## Ag4Br3I (space group Pm-3m)
DFT (PBEsol) results
maximum phonon frequency at Γ (simulation cell): 131.4 cm⁻¹

## Ba2ZrSnO6 (space group Fm-3m)
optB86b-vdW results
maximum phonon frequency at Γ (simulation cell): 763.5 cm⁻¹

## CrAu₃ (space group Pm-3m)
MACE-MPA-0 (machine-learned potential) results
maximum phonon frequency at Γ (simulation cell): 169.9 cm⁻¹

## BaCaSiS₄ (space group P2₁/m)
PET-MAD-S 1.6 (machine-learned potential) results
maximum phonon frequency at Γ (simulation cell): 553.0 cm⁻¹

## CsTaF₃ (space group Pm-3m)
DFT (PBEsol) results
remark: doubtful: the cells may be in different spin or electronic states, so their differences needn't come from the stated change
maximum phonon frequency at Γ (simulation cell): 416.9 cm⁻¹

## SrGa₂Te₄ (space group I422)
r2SCAN meta-GGA results
maximum phonon frequency at Γ (simulation cell): 233.8 cm⁻¹

## Sn₂GeS₃ (space group Cm)
DFT (PBEsol) results
maximum phonon frequency at Γ (simulation cell): 242.9 cm⁻¹

## Pb₂HgS₂Se (space group P1)
PET-OMat-S (machine-learned potential) results
maximum phonon frequency at Γ (simulation cell): 249.1 cm⁻¹